{"compound": "bare Mo(110)", "system": "surface Mo atom (bonded to H and 10 Mo, and to C of the adsorbate; level with the adsorbate-free surface's top heavy atom; one of 2 alike) beside reacted SiMe3F (split into C2H6FSi (on Mo) and CH3 (on Mo)), coverage 0.89 per nm²", "method": "RPBE ΔSCF on r2SCAN+rVV10 geometries", "remark": "its lab check passed, but had no case like this; other products may be lower", "core-level Mo 3d5/2 binding energy (from the Fermi level, calibrated to one measured line) [eV]": 227.73, "core-level Mo 3d5/2 binding-energy shift (relative to the substrate's own line) [eV]": -0.16}